{"formula": "Ta2Mo3Co3", "sg": "Amm2", "case": "at 7.5 GPa", "xc": "PBE", "longest Co bond length in the first coordination shell [Å]": 3.098, "dilatation ΔV/V [%]": -3.140}
{"formula": "FeCoNi2", "sg": "Pmm2", "case": "+1.6% biaxial strain in the (010) plane", "xc": "PBEsol", "longest Co bond length in the first coordination shell [Å]": 2.508, "lattice strain perpendicular to the (010) planes [%]": -1.798}
{"formula": "orthorhombic CoCuAl₂", "sg": "Cmme", "case": "(001) biaxial strain, ε = +1.5%", "xc": "PBE", "longest Co bond length in the first coordination shell [Å]": 3.099}
{"formula": "orthorhombic Cu₂CoSnS₄", "sg": "Fmm2", "xc": "PBEsol", "longest Co bond length in the first coordination shell [Å]": 2.210}
{"formula": "orthorhombic Fe₃CoNi", "sg": "Fmm2", "case": "(100) biaxial strain, ε = -1.2%", "xc": "PBEsol", "longest Co bond length in the first coordination shell [Å]": 2.422, "lattice strain perpendicular to the (100) planes [%]": 2.017}
{"formula": "monoclinic Co₂InSb", "sg": "P2₁", "case": "ε_[001] = +0.75%, uniaxial", "xc": "r²SCAN", "longest Co bond length in the first coordination shell [Å]": 3.302, "average transverse strain [%]": -0.245}
{"formula": "CoNiB2", "sg": "Pmn21", "case": "-1% uniaxial strain along [100]", "xc": "PBE", "longest Co bond length in the first coordination shell [Å]": 2.137, "average transverse strain [%]": 0.335}
{"formula": "orthorhombic Mn₃Fe₉Co₄", "sg": "Pmmm", "xc": "PBE", "longest Co bond length in the first coordination shell [Å]": 2.461}
{"formula": "Fe7Co", "sg": "Cmmm", "xc": "PBE", "longest Co bond length in the first coordination shell [Å]": 2.464}
{"formula": "orthorhombic Fe₃Co₂Ni", "sg": "Cmmm", "xc": "PBE", "longest Co bond length in the first coordination shell [Å]": 3.005}
{"formula": "FeCoPtNi", "sg": "Pmmm", "case": "at 1.5 GPa", "xc": "PBE", "longest Co bond length in the first coordination shell [Å]": 2.609, "dilatation ΔV/V [%]": -0.726}
{"formula": "orthorhombic CoAl₂", "sg": "Cmmm", "case": "P = 5 GPa", "xc": "LDA", "longest Co bond length in the first coordination shell [Å]": 2.990, "dilatation ΔV/V [%]": -2.936}
{"formula": "RuCo2NiSi8", "sg": "Cmmm", "case": "+1% biaxial strain in the (001) plane", "xc": "PBEsol", "longest Co bond length in the first coordination shell [Å]": 2.344, "lattice strain perpendicular to the (001) planes [%]": -1.092}
{"formula": "triclinic CrPt₂CoO₄", "sg": "P1̄", "case": "(010) biaxial strain, ε = +0.8%", "xc": "PBEsol", "longest Co bond length in the first coordination shell [Å]": 1.915, "lattice strain perpendicular to the (010) planes [%]": -0.889}
{"formula": "orthorhombic Co₄Ni₃Cu", "sg": "Pmmm", "xc": "LDA", "longest Co bond length in the first coordination shell [Å]": 2.466}
{"formula": "monoclinic Fe₂Co₃PtNi₆", "sg": "Pm", "case": "(010) biaxial strain, ε = +1%", "xc": "PBEsol", "longest Co bond length in the first coordination shell [Å]": 2.649, "lattice strain perpendicular to the (010) planes [%]": -1.246}
{"formula": "monoclinic CoNiI₄", "sg": "C2/m", "case": "(100) biaxial strain, ε = +3%", "xc": "rev-vdW-DF2", "longest Co bond length in the first coordination shell [Å]": 2.714, "lattice strain perpendicular to the (100) planes [%]": -1.689}
{"formula": "orthorhombic Mn₂CoNi", "sg": "Pmmm", "case": "(010) biaxial strain, ε = +2.4%", "xc": "PBE", "longest Co bond length in the first coordination shell [Å]": 2.575, "lattice strain perpendicular to the (010) planes [%]": -2.145}